reconstructed, initially unterminated m-HfO₂(001) with 2 Cl substituting for each O (2.8 per nm²), recoil ejection of HfCl from the surface, HfCl (bridging ligands included) kicked normal to and out of the surface, 5 Hf-O, 1 Hf-Cl and 1 Cl-Hf bonds to the surface, Hf lying 3.62 Å below the top atom, 1.06 nm² lateral cell, 0 K by r2SCAN molecular dynamics (remark: not checked against measurements; it passes close to another atom; a weaker kick sends it skimming sideways, and might free it in the end; the threshold for a recoil of one of its atoms alone could be quite different) => ejection threshold energy, Hf leaving as HfClO₂ 24.2 eV
surface formed when 3.4 Br atoms per nm² are added to clean Si(100) with p(2×2) dimer buckling, recoil ejection of Br from the surface, bromine at the very top of the slab, attached through 1 Br–Si bond, recoiling perpendicularly outward, 0 K, 1.18 nm² cell by r2SCAN molecular dynamics (remark: this method missed its lab check on differences between elements' cohesive energies) => recoil energy at the ejection threshold 4.74 eV, minimum recoil energy for ejection over the removal energy at frozen geometry 1.31